DFT results

formula & system & functional & remark & result \\
\hline
aqueous cleavage of the Si-C bond of Si(OH)3-CH2OH (a cluster model of a low-k film, as made or after a plasma) by water & pure water, 3 explicit water molecules added, via the associative pathway & PBE0-D3(BJ)/SMD//B3LYP-D4 & this method missed its lab check & free energy of activation ΔG$_{act}$ (25 °C, max. rise from reactants or any prior minimum) 169.9 kJ/mol; log10 of the reaction rate per bond in 1/s from the Eyring equation for pure water at 25 °C -17.0 \\
the aqueous cleavage of the Si-Si bond of Si(OH)3-SiH2OH (a cluster model of silicon) by water & 3 further explicit waters, in pure water, an alternative to the lowest path found, associative path & LC-ωPBE-D3(BJ)/SMD//B3LYP-D4 & this method missed its lab check & free energy of activation ΔG$_{act}$ (25 °C, max. rise from reactants or any prior minimum) 121.0 kJ/mol \\
breaking of the Si-O bond in a cluster model of SiO$_2$, SiF$_3$-OSiF$_3$, by HF with H$_3$O⁺ participation in the aqueous phase & 3 extra explicit H2O, [preassociated etchant] = 1 M, associative mechanism & ωB97M-V/C-PCM//B3LYP-D4 & this method missed its lab check; rough, as its top isn't a saddle & free energy of activation ΔG$_{act}$ (25 °C, max. rise from reactants or any prior minimum) 68.6 kJ/mol; per-bond log10 TST rate (rate in s⁻¹) for 1 M preassociated etchant at T = 25 °C 0.8 \\
H$_3$PO$_4$-assisted hydrolysis of the Si–O bond in the SiO$_2$ cluster model Si(OH)F$_2$-OSi(OH)$_3$ in aqueous solution & with 3 extra explicit water molecules and 1 M etchant, via an associative route & LC-ωPBE-D3(BJ)/SMD//B3LYP-D4 & this method missed its lab check & free energy of activation ΔG$_{act}$ (25 °C, max. rise from reactants or any prior minimum) 57.7 kJ/mol; common logarithm of the transition-state theory (TST) rate per bond per second in 1 molar etchant at 25 °C 2.7 \\
Si-N bond scission by aqueous HCl in Si(NH$_2$)$_3$-NH$_2$ (a model cluster for Si3N4) & 3 more waters included explicitly, 1 mol dm⁻³ etchant with its components already associated, proceeds directly with no adduct & ωB97M-V/SMD//B3LYP-D4 & this method missed its lab check; a lower path may exist; ωB97M-V's Si-N barriers are far below those from measured etch rates & free energy of activation ΔG$_{act}$ (25 °C, max. rise from reactants or any prior minimum) 49.5 kJ/mol; per-bond log10 TST rate (rate in s⁻¹) for 1 M preassociated etchant at T = 25 °C 4.1 \\
the aqueous oxidation of the Ge-Si bond of Ge(OSiH3)2(SiH3)-SiH3 (a cluster model of SiGe under its native oxide) by peracetic acid & 3 further explicit waters, etchant at 1 mol/L, multistep oxidation & LC-ωPBE-D3(BJ)/SMD//B3LYP-D4 & this method missed its lab check; ωB97M-V's barriers for Ge and SiGe are far above those from measured etch rates & free energy of activation ΔG$_{act}$ (25 °C, max. rise from reactants or any prior minimum) 97.1 kJ/mol; common logarithm of the transition-state theory (TST) rate per bond per second in 1 molar etchant at 25 °C -4.2 \\
aqueous cleavage of the Si-H bond of Si(SiH3)(CH3)(OH)-H (a cluster model of silicon with carbon) by HF & with 3 extra explicit water molecules and 1 M etchant, via an associative route & PBE0-D3(BJ)/SMD//B3LYP-D4 & this method missed its lab check & free energy of activation ΔG$_{act}$ (25 °C, max. rise from reactants or any prior minimum) 69.7 kJ/mol; common logarithm of the transition-state theory (TST) rate per bond per second in 1 molar etchant at 25 °C 0.6 \\
hydrolytic cleavage of the indium–phosphorus bond of the InP model compound In(OH)$_2$(H$_2$O)-PH$_2$ by H2O in an aqueous medium & model with 2 extra explicit waters, bond hydrolysis in pure water & ωB97M-V/C-PCM//B3LYP-D4 & this method missed its lab check; the metal has fewer neighbors than in many solids, so may react far more easily than its film; the metal may hold too few waters; ωB97M-V's barriers on metals are below measured ones & free energy of activation ΔG$_{act}$ (25 °C, max. rise from reactants or any prior minimum) 98.3 kJ/mol; log10 of the reaction rate per bond in 1/s from the Eyring equation for pure water at 25 °C -4.4 \\